Calculated properties

crystal & space group & case & method & remark & surface energy [J/m2] \\
\hline
Ag2SeO4 & Fddd & (001) surface, 15.7 Å film & r2SCAN+D3(BJ) & - & 0.50 \\
RhCoCu2Al6 & P3m1 & (11-20) surface, 4.1 Å film & HSE03 & doubtful: it includes the strain energy of another functional's geometry & 1.54 \\
W$_{3}$Ag(010) & Immm, #71 & film 6.6 angstroms in thickness & EAM (force field) & - & 1.84 \\
Zr$_{3}$NbCu$_{2}$(101) & P4/mmm, #123 & film 9.3 angstroms in thickness & HSE12s & doubtful: it includes the strain energy of another functional's geometry & 1.92 \\
RhAuCu$_{2}$(110) & P4/mmm, #123 & film 7.8 angstroms in thickness & rVV10 & doubtful: it includes the strain energy of another functional's geometry & 1.65 \\
TiVO$_{4}$(110) & C222$_{1}$, #20 & film 4.6 angstroms in thickness & DFT-HSE06 & doubtful: it includes the strain energy of another functional's geometry & 0.53 \\
RuPtZnAl & F-43m & (110) surface, 12.7 Å film & rev-vdW-DF2 & doubtful: it includes the strain energy of another functional's geometry & 2.13 \\
AuInBi(10-10) & P6$_{3}$mc, #186 & film 7.8 angstroms in thickness & SevenNet-0 (machine-learned potential) & - & 0.19 \\
IrCo$_{2}$Pt(100) & P4/nmm, #129 & film 3.7 angstroms in thickness & DFT-PBEsol & - & 2.66 \\
SrPdP(100) & I4$_{1}$md, #109 & film 6.3 angstroms in thickness & DFT-HSE06 & doubtful: it includes the strain energy of another functional's geometry & 1.08 \\
Ta4IrCo & P4/mcc & (101) surface, 7.8 Å film & DFT-PBEsol & - & 2.92 \\
NbRh$_{5}$In$_{4}$(101) & P4/mmm, #123 & film 11.9 angstroms in thickness & DFT-r2SCAN & - & 1.79 \\
Hf$_{2}$WGa$_{2}$(100) & P4/mbm, #127 & film 10.3 angstroms in thickness & SevenNet-l3i5 (machine-learned potential) & - & 1.67 \\
PbTe (lead monotelluride) & P6$_{3}$/mmc, #194 & (11-20) facet, film 11.2 angstroms in thickness & DFT (LDA) & doubtful: it includes the strain energy of another functional's geometry & 0.52 \\
Co$_{3}$Ag$_{2}$Al(100) & C2/m, #12 & film 16.2 angstroms in thickness & DFT-r2SCAN & doubtful: it includes the strain energy of another functional's geometry & 1.63 \\
VW$_{5}$Mo$_{6}$(001) & Immm, #71 & film 13.3 angstroms in thickness & PET-OMAD-S (machine-learned potential) & - & 3.23 \\